DFT results

Formula & Case & Theory & Remark & Result \\
\hline
Ru(CH$_{2}$CHCHCH$_{2}$)(CO)$_{3}$ (g) + 11 O$_{3}$ (g) = Ru (s) + 7 CO$_{2}$ (g) + 3 H$_{2}$ (g) + 11 O$_{2}$ (g) & - & ωB97M-V with measured sublimation enthalpies & this method missed its lab check & reaction enthalpy at 298 K -45.22 eV \\
4H-silicon carbide & complex of interstitial C and interstitial C, 4H polytype, charge +1, spin 1/2, about Cs symmetry, nucleus: C with 1 C at 1.43 Å and 3 Si at 1.83 to 1.86 Å, 2.38 Å from the atom with the most spin & HSE06 & - & principal ¹³C hyperfine value (smallest in size) 0.43 MHz; principal ¹³C hyperfine value (middle in size) -1.93 MHz; principal ¹³C hyperfine value (largest in size) 29.2 MHz; core-polarization part of the isotropic ¹³C hyperfine coupling -11.4 MHz \\
Pt in place of one Mo atom 5.0 Å below the Si-terminated tetragonal MoSi2(112) surface & - & RPBE on rescaled rev-vdW-DF2 geometries & the same calculation in rev-vdW-DF2 missed its lab check on pure metals & substitution energy (Pt taken from solid Pt, Mo returned to solid Mo) 1.32 eV \\
single Mo adatom on Ti(1 ML, pseudomorphic)/Ta(110) & - & r2SCAN+rVV10 & this method missed its lab check on metal adatoms; the program warned about an electronic state; the added element's arrangement is assumed & adsorption energy from the free atom (negative if bound) -3.933 eV \\
Mo_Ni at the Σ5 (310)[001] STGB of CsCl-type NiAl & one impurity atom per 0.78 nm² & RPBE & not checked against measurements & Rice-Wang change in the work of separation per solute atom (negative if embrittling) (solute left where the cleavage finds it) 1.09 eV \\
elementary step IrO$_{2}$* + * → IrO* + O* on Ir(111) & - & harmonic transition-state theory on rev-vdW-DF2 & this method missed its lab check on barriers & log10 of the forward rate constant in s⁻¹ (200 °C) 6.2; log10 of the forward rate constant in s⁻¹ (300 °C) 7.3; log10 of the forward rate constant in s⁻¹ (400 °C) 8.1; log10 of the backward rate constant in s⁻¹ (300 °C, per site at unit coverages) 4.1 \\
bare Si(100) p(2x2) slab with tilted dimers & one impact of a neutral 35 eV Ar atom, 0° off normal, aimed 0.1 Å from the uppermost Si, initial line of flight 0.10 Å from top Si and 1.82 Å from Si at depth 1.4 Å, T$_{sub}$ = 0 K, at the time step with the largest force on the projectile & RPBE on r2SCAN geometries & not checked against measurements; one trajectory, not a mean & potential energy (relative to the slab at rest and the projectile far away) 14.29 eV \\
the gas-phase dissociative electron attachment e⁻ + Zn(OEt)2 → Zn(OEt)⁻ + OEt & - & ωB97M-V//ωB97X-D3(BJ) & not checked against measurements; a structure keeps a stray imaginary mode & thermochemical threshold energy at 0 K 1.80 eV \\
rock-salt Al$_{0.75}$Sc$_{0.25}$N doped with 12.5 at.% B (cation basis) & unstressed, disorder represented by a single Al$_{30}$Sc$_{12}$B$_{6}$N$_{48}$ quasirandom cell & GGA-PBEsol & not checked against measurements & lattice constant a 4.188 Å \\
amorphous mixed oxide of indium, gallium and zinc in the atomic proportions 1:2:1 & Zn atom (with a share of the trapped electrons; neighbours O at 1.98, 2.12 and 2.18 Å; nearest metal Zn at 2.47 Å; 3.6 Å from the defect) at interstitial H (charge -1; as a hydroxyl; nearest metals Ga at 2.5 Å, Ga at 2.6 Å, Ga at 2.6 Å, In at 2.7 Å and Ga at 3.4 Å) & r²SCAN & not checked against measurements; a learned potential made the glass; metals trap two of the electrons, and in HSE06 such forms are almost never as stable as charge +1; includes a lasting rearrangement of the glass; without the cell's charged background, about 0.2 eV higher per unit of positive charge; with the core hole its sign may differ & initial-state Zn 1s binding-energy shift (relative to its element's mean in the defect-free film) 0.99 eV; initial-state Zn 1s binding-energy shift (relative to the same atom without the defect) 0.85 eV \\
wurtzite AlN with 41.7% Y on the cation sublattice & unstressed, disorder represented by a single Al$_{28}$Y$_{20}$N$_{48}$ quasirandom cell & GGA-PBEsol & the same calculation in r2SCAN+rVV10 missed its lab check & optical permittivity perpendicular to c 5.89; optical permittivity along c 5.99 \\
single N-for-O substitution in an amorphous oxide with cation composition In:Ga:Zn = 1:4:1 & mean over sites, E$_{F}$ = E$_{CBM}$, vs. ½N$_{2}$ and ½O$_{2}$ & r²SCAN & a learned potential made the glass; not checked against measurements, and a related check on crystals missed; a single hole may be bound too weakly & formation energy (charge 0) 4.55 eV \\
undercoordinated Si site (one dangling bond, three bonds to Si) occupied by P instead of Si near the interface between a film of Al$_{2}$O$_{3}$ and its Si(001) substrate & 0.9 Å below the upper Al$_{2}$O$_{3}$/Si(001) interface (interface 1), in the Si & HSE06 & one site in one model; not checked against measurements & passivation reaction energy (negative if exothermic) exchanging atoms with black P and Si (Fermi level at mid-gap of Si) -1.60 eV \\
bare Cu(111) slab & reaction HfI4 → HfI3* + I* at a full inhibitor layer of butanethiol (bound by BuSH → C4H9S* + ½ H2; 6.1 per nm²), less one molecule per cell,, slab cell with a surface area of 1.48 nm² & optB88-vdW//r2SCAN+rVV10 & not checked against measurements; includes a rearrangement of the surface; the inhibitors move aside, over an unknown barrier & reaction energy (from the separated reactants to the adsorbed products) 0.10 eV \\
amorphous InGaZnO$_{4}$ & Zn atom (bonded to 4 O; 2.75 Å from the defect) at interstitial H (charge -1; as a hydroxyl; nearest metals Ga at 2.4 Å, In at 2.6 Å, Ga at 2.7 Å, Zn at 2.8 Å and In at 3.3 Å) & r²SCAN & not checked against measurements; a learned potential made the glass; it may ionize in a larger cell; metals trap two of the electrons, and in HSE06 such forms are almost never as stable as charge +1; without the cell's charged background, about 0.2 eV higher per unit of positive charge; with the core hole its sign may differ & initial-state Zn 1s binding-energy shift (relative to its element's mean in the defect-free film) 0.01 eV; initial-state Zn 1s binding-energy shift (relative to the same atom without the defect) -0.10 eV \\
a shorted capacitor of wurtzite ZnO (0001) between Ru(0001) electrodes & 8 cation planes thick, hcp Ru strained to fit the film, abrupt single-domain model, at the interface that the polarization points away from & r2SCAN+rVV10 & not checked against measurements & areal density of contacts from the film's O to the electrode's Ru 11.1 per nm²; shortest length of contacts from the film's O to the electrode's Ru 2.17 Å; mean length of contacts from the film's O to the electrode's Ru 2.18 Å; areal density of contacts from the film's Zn to the electrode's Ru 22.2 per nm²; shortest length of contacts from the film's Zn to the electrode's Ru 2.73 Å; mean length of contacts from the film's Zn to the electrode's Ru 3.10 Å \\
amorphous Al$_{2}$O$_{3}$ with 7.2 OH/nm² & reaction Mo(CO)6 → Mo(CO)5* + CO at a full inhibitor layer of 1,2,4-triazole (bound by triazole + OH* → C2H2N3* + H2O; 2.7 per nm²), in-plane cell area 1.11 nm², pressure of the gas 10 Pa & transition-state theory on ωB97M-V//r2SCAN+rVV10 & not checked against measurements; one patch of a glass that a learned potential made; the slab has a lower form; with estimated vibrations & log10 of the net rate per site in s⁻¹, ignoring competing reactions (150 °C) -10.0; log10 of the net rate per site in s⁻¹, ignoring competing reactions (250 °C) -8.2; log10 of the net rate per site in s⁻¹, ignoring competing reactions (350 °C) -7.0 \\
OH-terminated α-cristobalite SiO$_{2}$(101) bearing 4.9 single Si–OH groups per square nanometer & Cl atom (in Cl3HMo; bonded to Mo; accepting 2 H bonds from O; one of 3 alike) of the adsorbed product of the step O-MoCl4* + AlHMe2 → O-MoHCl3* + AlMe2Cl (earlier: MoCl5 binds at O-H and loses Cl as HCl), coverage 0.61 × 10¹⁴ cm⁻² & HSE06 ΔSCF on r2SCAN+rVV10 geometries & its lab check passed, but had no case like this; the product may have lower forms & core-level Cl 2p3/2 binding energy (from the vacuum level of the adsorbate-free surface, calibrated to one measured line) 205.24 eV \\
a free-standing (001) film of 6 cation layers cut from β (C2/m) Ga2O3 & indexed on a 12.2 × 3.0 × 5.8 Å cell, in-plane lattice relaxed, with areas as cut, bare & one-shot HSE06 on r2SCAN+rVV10 orbitals and geometries & not checked against measurements; the k-mesh can miss a band edge & electron affinity (from the bulk band edge, mean of both faces) 6.45 eV \\
single Ru adatom on 1L-WS$_{2}$ & adsorbed without reacting with the surface & GGA-PBEsol & the same calculation in r2SCAN+rVV10 missed its lab check & binding energy against the free atom (positive if bound) 3.46 eV \\
the aqueous cleavage of the In-P bond of In(OH)2(H2O)-PH2 (a cluster model of InP) by water (helped by NH3) & 3 further explicit waters, etchant at 1 mol/L, hydrolysis & LC-ωPBE-D3(BJ)/SMD//B3LYP-D4 & this method missed its lab check; the metal has fewer neighbors than in many solids, so may react far more easily than its film; the metal may hold too few waters; ωB97M-V's barriers on metals are below measured ones & Gibbs energy barrier at 25 °C (largest rise from the reactants or any minimum reached first, even off the path) 96.3 kJ/mol; log10 of the Eyring rate per bond in s⁻¹ (25 °C, 1 mol/L of etchant) -4.1 \\
AlN(0001) having three Al–NH$_{2}$ and one Al–NH$_{3}$ per four top-layer Al atoms, with 6.0 Al–NH$_{2}$ per nm² then converted to Al–Br & A = 1.00 nm² per surface cell & HSE06//r2SCAN+rVV10 & a rebuilt layer, which a real surface needn't reach; the polar slab has an unscreened field & shift of the vacuum level from the unmodified surface (against the potential deep in the slab) 1.62 eV \\
additional O atom in a-Ti$_{35}$Al$_{15}$N$_{50}$ & in one cell, at the most stable site, with nearby atoms Al 1.78, Ti 1.95, Ti 2.37, Ti 2.45 Å away, without zero-point energy & RPBE on rescaled r2SCAN geometries & not checked against measurements; a most stable site has a host atom moved to another place, and a lower one may have been missed; a learned potential made the glass & solution energy at the most stable site (per atom, from triplet O2 gas) -4.03 eV \\
AlEt3 adsorbed on fluorinated monoclinic ZrO2(-111), with 18.0 F per nm² & coverage 0.75 per nm², intact & HSE06-D3//r2SCAN+rVV10 & not checked against measurements; partly dissociated, with a bond stretched by over 18%; counts from the monomer, though the vapour can be largely dimers; the surface is metastable, as it has a lower form; a bond of the surface opens & adsorption energy (negative if bound) -1.40 eV \\